diffusion of the substitutional Si–V_Ni complex along the [1-10]-axis Σ3 (111) symmetric tilt grain boundary of NiAl (CsCl type) by r2SCAN (remark: not checked against measurements; a path might leave an antisite behind; a lower path may exist) -> diffusion barrier along [1-10] 2.20 eV, diffusion barrier along [11-2] 2.20 eV
a-GaZnO (Ga:Zn = 5:1), O atom (bonded to 3 Ga; 1.75 Å from the defect) at an O vacancy with one H 3.9 Å away (charge +1; as H on metal; the missing O was bonded to 3 Ga; the metals nearest to the vacant site are Ga at 1.8 Å, Ga at 2.1 Å, Ga at 2.4 Å, Ga at 2.9 Å and Ga at 3.2 Å) by r2SCAN (remark: not checked against measurements; a learned potential made the glass; without the cell's charged background, about 0.2 eV higher per unit of positive charge; with the core hole its sign may differ) -> initial-state oxygen 1s core-electron binding energy minus its mean value in the film without defects 0.31 eV, initial-state oxygen 1s core-electron binding energy minus that of the same atom without the defect -0.50 eV
cubic Y2O3 (space group Ia-3), Al on Y's site next to Zr on Y's site, charge -1, on the Y site with 6 O at 2.25 to 2.33 Å, atom: Zr with 6 O at 2.01 to 2.23 Å, part of the defect by r²SCAN ΔSCF (remark: such values missed their lab check, which had only other elements; less sure, as charge may have moved towards the hole) -> Zr 3d BE shift referenced to the zirconium-on-yttrium defect with charge +1 -0.92 eV, final-state relaxation contribution to the Zr 3d BE shift (reference: Zr on the Y sublattice at charge +1) -0.30 eV
4H-carborundum, C_Si–F_C pair, 4H polytype, charge +2, Cs symmetry, local vibrational mode: the highest of 3, mostly of atoms other than the defect's C and F, in a phonon gap by RPBE at r²SCAN's lattice (remark: its lab check passed, but had no case like this) -> harm. freq. 707 1/cm
clean β-Si3N4(0001) slab, C atom (in C5MoO5; bonded to O and Mo; one of 3 alike) of reacted Mo(CO)6 (split into C5MoO5 (on N and Si) and CO (on N and Si)), coverage 0.67 × 10¹⁴ cm⁻² by HSE06 ΔSCF on r²SCAN+rVV10 geometries (remark: its lab check passed, but had no case like this; the surface is metastable, as it has a lower form; other products may be lower) -> binding energy Eb of the carbon 1s level with respect to the vacuum level of the surface without adsorbates (calibrated to one measured line) 292.45 eV
Ta(NtBu)(NEt2)3 adsorbed on Si(100)-(2×1), with one F on each dimer atom, adsorbed as the whole molecule, 0.42 per square nanometre by r²SCAN+rVV10 (remark: at best metastable, as a reacted form is lower in r2SCAN+rVV10) -> shortest Ta(adsorbate)-F(surface) bond length 2.32 angstrom, shortest N(adsorbate)-Si(surface) bond length 1.87 angstrom, maximum change in Ta–N bond length upon adsorption 0.355 angstrom, maximum change in C–N bond length upon adsorption 0.030 angstrom, maximum change in C–H bond length upon adsorption -0.013 angstrom
breaking of the Si-O bond in a cluster model of SiO2, SiF3-OSiH3, by aqueous H2O2 along a pathway that preserves the latter's O-O bond, 3 additional explicit water molecules, 1 M etchant, associative mechanism by ωB97M-V/SMD//B3LYP-D4 (remark: this method missed its lab check) -> G_rel of the 3rd intermediate (adduct, T = 25 °C, zero at isolated reactants) 44.5 kJ/mol, Gibbs free energy of the fourth transition state (Si-O bond cleavage) relative to the separated reactants at 25 °C 58.2 kJ/mol, ΔG of the product complex vs. separated reactants (25 °C) 45.1 kJ/mol
hydroxylated anatase TiO2(001) slab with 4.7 terminally bound OH per nm² of surface, Ti atom (in C12H21O2Ti; bonded to 2 O and 5 C, and to O of the surface) of the adsorbed product of the step O-H* + Ti(C5Me5)(OMe)3 → O-Ti(C5Me5)(OMe)2* + MeOH, coverage 0.78 × 10¹⁴ cm⁻² by r²SCAN on r²SCAN+rVV10 geometries (remark: the real surface's full reconstruction is left out; the product may have lower forms) -> ground-state q_Bader(Ti) 2.08 e, Q_Bader of Ti (final state, incl. core-hole charge) 1.82 e, number of electrons gained by the adsorbate on core-hole formation from Bader analysis, which overestimates the charge transfer 0.24
a-SiO2 terminated by OH at an areal density of 4.1 nm⁻², band of the O-H stretch of hydrogen-bonded OH bonded to Si (mixed with the O-H stretch of weakly hydrogen-bonded OH bonded to Si; the higher in wavenumber of 2 such; one mode per cell) at the reacting site before the step O-H* + O-Si(nPr)Cl2* → (O)2Si(nPr)Cl* + HCl (earlier: Si(nPr)Cl3 binds at O-H and loses Cl as HCl), 1.5 nm² surface cell by PBEsol (remark: such values missed their lab check in r2SCAN+rVV10; one small patch, and a learned potential made the glass) -> harm. freq. 3550 1/cm
the gas-phase ligand exchange Sc(Me-amd)Cp2 + SiH2Cl2 → ScCp2Cl + SiH2ClN(C(CH3)(NCH3))(CH3), Me-amd: N,N'-dimethylacetamidinate by PW6B95-D3(BJ)//ωB97X-D3(BJ) (remark: not checked against measurements) -> relative enthalpy ΔH of the singlet TS in step 1 of 2 at 298 K (separated reactants as zero) -18.4 kJ/mol
the reaction CH3CH(CH3)OH* → CH3C(CH3)OH* + H* on Ru(0001) precovered with 1.3 cod per nm², 1.59 nm² cell, cod: 1,5-cyclooctadiene by harmonic transition-state theory on RPBE//rev-vdW-DF2 (remark: any barrier to entering the layer is left out; may be too fast, as any rise to the separated fragments isn't counted) -> log10 of the reactive sticking probability at 300 °C, assuming no blocking by the layer -15.0
Ir_Ti in γ-TiAl(110) (Al termination, site depth 4.2 Å), Miller indices in the 4-atom cell setting by rev-vdW-DF2 -> z(Ir) − z(top atoms of clean surface) -4.09 angstrom, off-site displacement of Ir 0.12 angstrom, minimum Ir–Ti interatomic distance 2.70 angstrom, minimum Ir–Al interatomic distance 2.71 angstrom, Bader net atomic charge Q(Ir) -2.87 e, maximal displacement magnitude among host atoms 0.12 angstrom
a-In–Ga–Zn–O with cation ratio In:Ga:Zn = 2:3:1, O atom (bonded to 2 In and 1 Ga; 2.80 Å from the defect) at an O vacancy (charge +2; the missing O was bonded to 2 Ga and 1 Zn; nearest metals Zn at 2.2 Å, In at 2.5 Å, Ga at 2.7 Å, Ga at 3.0 Å and Zn at 3.2 Å) by r2SCAN (remark: such values missed their lab check; a learned potential made the glass) -> C_Q (e²qQ/h) of ¹⁷O 6.20 MHz, quadrupolar asymmetry parameter ηQ 0.71
a-InGaO (In:Ga = 2:1), O atom (bonded to 3 In; 2.76 Å from the defect) (the higher in shift of 2 such) at an O vacancy holding one H (charge +1; as H on metal; the missing O was bonded to 2 In and 1 Ga; nearest metals Ga at 1.9 Å, In at 2.1 Å, In at 2.2 Å, In at 3.4 Å and In at 3.6 Å) by r2SCAN (remark: not checked against measurements; a learned potential made the glass; without the cell's charged background, about 0.2 eV higher per unit of positive charge; with the core hole its sign may differ) -> initial-state oxygen 1s core-electron binding energy minus its mean value in the film without defects -0.03 eV, initial-state oxygen 1s core-electron binding energy minus that of the same atom without the defect 0.21 eV
pristine AlN(10-10), ordered monolayer of the thiol C6H6S (R-SH → RS* + H*, R = phenyl, H* on a surface anion), 2.59 × 10¹⁴ molecules/cm², 2 per cell by r²SCAN+rVV10 on rev-vdW-DF2 geometries (remark: not checked against measurements) -> ΔE_rxn per molecule (vs uncoated surface + gas, negative if favourable) -3.74 eV
amorphous Y2Si2O7, one He atom, at one cell's bottleneck, in a ring of 3 Y, 3 Si and 6 O atoms, centred 1.92 Å from the nearest atom of the undisturbed glass, closest contact He to O 2.19 Å by transition-state theory on r²SCAN+rVV10 (remark: not checked against measurements; a learned potential made the glass; uncertain by an order of magnitude or more; a real film may be far more permeable) -> log10 permeability coefficient (mol m⁻¹ s⁻¹ Pa⁻¹) for that cell at 25 °C, dilute gas -27.9, log10 permeability coefficient (mol m⁻¹ s⁻¹ Pa⁻¹) for that cell at 200 °C, dilute gas -22.5, log10 permeability coefficient (mol m⁻¹ s⁻¹ Pa⁻¹) for that cell at 400 °C, dilute gas -19.8, log10 permeability coefficient (mol m⁻¹ s⁻¹ Pa⁻¹) for that cell at 900 °C, dilute gas -17.0
thermal ALD of CoSi2 on Co/Si-terminated CoSi2(110) from Co(Me-amd)2, then SiH3CH3, doses: 10 Pa for 2 s then 100 Pa for 10 s, with 5 s purges, Me-amd: N,N'-dimethylacetamidinate by a mean-field microkinetic model on RPBE//rev-vdW-DF2 (worse than guessing on published processes) (remark: this model missed its lab check; the model has no sink for the precursor's carbon, so any that stays limits growth; no growth of CoSi2, with solid C favoured; that may be false, as this functional puts deposition too far uphill) -> net growth per cycle of cobalt at a deposition temperature of 200 °C 0.00 atoms/nm², net growth per cycle of silicon at a deposition temperature of 200 °C 0.00 atoms/nm², net growth per cycle of cobalt at a deposition temperature of 300 °C 0.00 atoms/nm², net growth per cycle of silicon at a deposition temperature of 300 °C 0.00 atoms/nm², net growth per cycle of cobalt at a deposition temperature of 400 °C 0.00 atoms/nm², net growth per cycle of silicon at a deposition temperature of 400 °C 0.00 atoms/nm²
hydroxylated wurtzite ZnO(0001) (5.6 bridging OH/nm²), surface Zn atom (bonded to 3 O, and to Br of the adsorbate; 1.1 Å below the adsorbate-free surface's top heavy atom; one of 2 alike) beside the adsorbed product of the step O-H* + SnBr4 → O-SnBr3* + HBr, coverage 0.92 × 10¹⁴ cm⁻² by r²SCAN+rVV10 (remark: the slab has an unscreened polarization field; the product may have lower forms) -> d_min(Zn–O) 1.98 angstrom, largest bond length d(Zn–O) 2.06 angstrom, Zn–Br bond length to the adsorbate 2.64 angstrom
PH3 on the SrO-terminated, hydroxylated tetragonal SrTiO3(001) surface (3.3 nm⁻² OH bridging two Sr atoms, 3.3 nm⁻² lattice OH), adsorbed as the whole molecule, 0.83 per square nanometre by rev-vdW-DF2//r²SCAN+rVV10 (remark: not checked against measurements; the real surface's reconstruction is left out; the surface is metastable, as it has a lower form) -> adsorption energy E_ads (negative = exothermic) -0.35 eV
intermediate complex on the reactant side of the transition state for the gas-phase insertion RhCl3 + SiHCl → Rh(SiHCl2)Cl2, singlet state by ωB97X-D3(BJ) (remark: a ground state's spin is unsure) -> entropy relative to the separated reactants at 298 K and 1 bar -168.5 J/(mol K)
cubic HfO2 (111) slab model (space group P-43m, 5 cation layers, no substrate), with 4 adsorbed H2O per face in a 44 Å² surface unit cell by r²SCAN+rVV10 (remark: not checked against measurements; the film left that phase as it relaxed, and what it became depends on the search; some molecules are loosely bound and turn easily; sensitive to the arrangement of H; the k-mesh can miss a band edge) -> depth of the valence band maximum below the higher of the two surface vacuum levels 7.70 eV, ionization energy of the surface with the lower vacuum level 4.28 eV, E_vac − E_CBM at the surface with the higher vacuum level 4.48 eV, electron affinity (E_vac − EC), lower-E_vac surface 1.06 eV, theoretical bandgap energy (counting any surface states) 3.2 eV
antipolar orthorhombic Pbca HfO2 with a strontium cation fraction of 6.25% and a compensating oxygen-vacancy concentration of 3.12% of O sites, εxx = εyy = 0% referred to the polar phase's (111) plane, this phase's own lowest-energy orientation, one SQS realization, Hf30Sr2O62 by r²SCAN+rVV10 -> ECN of Sr 7.1, d_mean(Sr), bond length 2.517 angstrom, ECN of Hf 6.6, d_mean(Hf), bond length 2.127 angstrom, ECN of O 3.3, d_mean(O), bond length 2.129 angstrom
hafnon (hafnium(IV) silicate), point defect Be_Hf by HSE06 -> minimum Be–O interatomic distance in charge state +3 1.54 angstrom, off-center displacement of Be (charge state +3) 1.16 angstrom, minimum Be–O interatomic distance in charge state +2 1.55 angstrom, off-center displacement of Be (charge state +2) 1.12 angstrom, minimum Be–O interatomic distance in charge state 0 1.55 angstrom, off-center displacement of Be (charge state 0) 1.17 angstrom
the reaction WCl6* → WCl5* + Cl* on Si-terminated tetragonal WSi2(112) precovered with 14.5 Si per nm², 1.24 nm² cell by harmonic transition-state theory on rev-vdW-DF2 (remark: this method missed its lab check on clean surfaces' barriers; the layer rearranges into a lower form than its reference; the search may have missed a lower arrangement of the layer) -> base-10 logarithm of the reactive sticking coefficient at 300 °C 0.0